First-principles data

r2SCAN run on Y5LiS8 (space group I-4, no. 82) finished: ΔEf = -2.28 eV atom⁻¹
r2SCAN run on AlRhPt2 (space group Cmmm, no. 65) finished: theoretical energy gap including spin-orbit interaction = 0.00 eV
r2SCAN+rVV10 shifted to the HSE06 gap run on Fr2HBr (space group R-3m, no. 166) finished: ordinary refractive index at 589 nm = 1.75, real part of the refractive index for E ∥ c at 589 nm = 1.76
r2SCAN run on Sr6In5Sn (space group Cmmm) finished: Fermi-level density of states g(EF) in the presence of SOC = 0.53 per eV per atom
r2SCAN+rVV10 run on Bi3AmS6 (space group P21/m) finished: ΔEf = -0.82 eV atom⁻¹
r2SCAN run on SnRu3Sc4 (space group R-3m, no. 166) finished: small-sphere absorption in water over the 400–700 nm range = 14 μm²/μm³, small-sphere absorption in water over the 700–1350 nm range = 5.6 μm²/μm³
r2SCAN run on tulameenite (CuPt2Fe) finished: small-sphere absorption in water over the 400–700 nm range = 12 μm²/μm³, small-sphere absorption in water over the 700–1350 nm range = 4.3 μm²/μm³
r2SCAN+rVV10 run on Sn2Ca2AsP (space group P4mm, no. 99) finished: Fermi-level density of states g(EF) in the presence of SOC = 0.23 per eV per atom
r2SCAN run on VAuS2 (space group P63/mmc, no. 194) finished: average Bader charge of Au = 0.16 e, average Bader charge of V = 1.43 e, average Bader charge of S = -0.80 e
r2SCAN run on MnNi14Cu (space group P4/mmm) finished: average Bader charge of Mn = 0.67 e, average Bader charge of Ni = -0.05 e, average Bader charge of Cu = 0.05 e
r2SCAN run on Al5CuNiSr (space group Imm2, no. 44) finished: average QTAIM atomic volume of Sr = 18.6 Å3, average QTAIM atomic volume of Ni = 29.7 Å3, average QTAIM atomic volume of Cu = 27.9 Å3, average QTAIM atomic volume of Al = 12.9 Å3
r2SCAN run on Pd2AgAu9 (space group P4/mmm) finished: stiffness coefficient c11 = 172 GPa, stiffness coefficient c12 = 141 GPa, stiffness coefficient c13 = 144 GPa, stiffness coefficient c33 = 169 GPa, stiffness coefficient c44 = 35.5 GPa, stiffness coefficient c66 = 29.3 GPa
r2SCAN shifted to the HSE06 gap with spin–orbit coupling run on Cs5AtCl4 (space group I4/m, no. 87) finished: direct optical absorption onset E_onset at 1 μm⁻¹ = 4.32 eV, theoretical absorption onset relative to the band gap = 0.23 eV, direct optical absorption onset E_onset at 10 μm⁻¹ = 5.29 eV, direct-transition absorption coefficient α(589 nm) = 0.00 per μm, ideal solar cell efficiency η (thickness L = 0.5 μm, direct absorption) = 0.0 %
r2SCAN+rVV10 run on alpha-La2S3 finished: average Bader charge of La = 1.91 e, average Bader charge of S = -1.27 e
r2SCAN run on AuAg4Pd3 (space group Immm, no. 71) finished: electron occupation of the 4d subshell per palladium atom = 9.5, Pd 4d-band center vs. EF (occupied states) = -2.09 eV, electron occupation of the 4d subshell per silver atom = 9.9, Ag 4d-band center vs. EF (occupied states) = -4.47 eV, electron occupation of the 5d subshell per gold atom = 9.8, Au 5d-band center vs. EF (occupied states) = -4.10 eV
r2SCAN run on RuPdBaO6 (space group P312, no. 149) finished: average Bader charge of Ba = 1.71 e, average Bader charge of Pd = 1.56 e, average Bader charge of Ru = 2.21 e, average Bader charge of O = -0.91 e
r2SCAN run on BaPt4Sn12 (space group Im-3) finished: intensity reflection coefficient at 450 nm = 57 %, intensity reflection coefficient at 550 nm = 56 %, intensity reflection coefficient at 633 nm = 50 %, intensity reflection coefficient at 650 nm = 50 %
r2SCAN+U run on LiCrBO3 (space group P-1) finished: electron mass 18° off the c-axis = 1.6 m_e, effective mass mn* for electrons 23° away from [110] = 3.9 m_e, effective mass mn* for electrons 7° away from [1−10] = 9.0 m_e
r2SCAN run on In3Cu4Ca2 (space group Cmce, no. 64) finished: N(EF) = 0.40 per eV per atom
r2SCAN+rVV10 run on AgNa5As2 (space group P63/mmc, no. 194) finished: effective mass of holes in the a–b plane = 1.6 m_e, effective hole mass along the crystallographic c axis = 1.6 m_e
r2SCAN run on IrCr5 (space group Cmmm, no. 65) finished: intensity reflection coefficient at 450 nm = 51 %, intensity reflection coefficient at 550 nm = 52 %, intensity reflection coefficient at 633 nm = 55 %, intensity reflection coefficient at 650 nm = 57 %
r2SCAN run on Cr2GaKO8 (space group P-3, no. 147) finished: electron mass m* in the basal (ab) plane = 2.1 m_e, electron effective mass along the c axis = 3.2 m_e
r2SCAN+rVV10 shifted to the HSE06 gap run on C8H36N4O16P4 (space group P-1, no. 2) finished: refractive index n at 19° from [010] (λ = 589 nm) = 1.55, refractive index for 589 nm light polarised at an angle of 24° to the a-axis = 1.57, refractive index at 589 nm at 33° to the c axis = 1.59
r2SCAN+rVV10 run on AgTl3S2 (space group C2/m, no. 12) finished: electron occupation of the 6s subshell per thallium atom = 1.7, occupied Tl 6s band center relative to the valence band maximum = -4.76 eV, electron occupation of the 6p subshell per thallium atom = 1.1, electron occupation of the 4d subshell per silver atom = 9.8, occupied Ag 4d band center relative to the valence band maximum = -3.35 eV, electron occupation of the 3p subshell per sulfur atom = 4.7
r2SCAN+rVV10 run on CuAs2Se (space group P3m1, no. 156) finished: interband ε2 at 3 eV = 9.6, interband ε2 at 5 eV = 10
r2SCAN run on IrZnRa2O6 (space group Fm-3m, no. 225) finished: Vzz at the O nucleus = 10.8 ×10²¹ V/m², asymmetry parameter of the electric field gradient at O = 0.00, size of the O NMR quadrupolar coupling CQ = 6.67 MHz, highest-frequency O NQR line = 2.00 MHz
r2SCAN run on IrRhLa2Ge2 (space group Pmc21, no. 26) finished: lanthanum 5d density of states at the Fermi energy per eV per lanthanum atom = 0.42, lanthanum 4f density of states at the Fermi energy per eV per lanthanum atom = 0.075, rhodium 4d density of states at the Fermi energy per eV per rhodium atom = 0.43, iridium 5d density of states at the Fermi energy per eV per iridium atom = 0.43, germanium 4s density of states at the Fermi energy per eV per germanium atom = 0.029, germanium 4p density of states at the Fermi energy per eV per germanium atom = 0.44
r2SCAN run on Co20V3B6 (space group Fm-3m, no. 225) finished: plasma frequency ωp = 2.21 eV, Fermi velocity vF (rms) = 1.48 ×10⁵ m/s, figure of merit ρ0λ = 18.8 ×10⁻¹⁶ Ω m², spin polarisation of the current = 50 %
r2SCAN run on Ba2Pd6AuSi (space group C2/m) finished: average Bader charge of Ba = 1.33 e, average Bader charge of Pd = -0.49 e, average Bader charge of Au = -0.59 e, average Bader charge of Si = 0.90 e
r2SCAN run on Bi3Ir3O11 (space group Pn-3) finished: ΔEf = -1.10 eV atom⁻¹
r2SCAN+rVV10 run on RbHCl (space group P21/c, no. 14) finished: me*[010] = 0.79 m_e, effective mass mn* for electrons 15° away from [10−1] = 0.85 m_e, effective mass mn* for electrons 19° away from [101] = 1.2 m_e
r2SCAN+rVV10 run on C16H22N2O4S (space group P1, no. 1) finished: ΔEf = -0.24 eV atom⁻¹